Calculated properties

1. BiInSe3 (R3m), (0001) surface: r2SCAN+rVV10 specific surface energy 0.16 J/m2
2. Rh, (331) slab: r²SCAN specific surface energy 2.60 J/m2
3. wurtzite-derived Mg2N3P, (100) slab: r²SCAN specific surface energy 1.52 J/m2
4. rhombohedral Al4CuInS8 (R3m, rhombohedral), (11-20) slab: r²SCAN specific surface energy 0.55 J/m2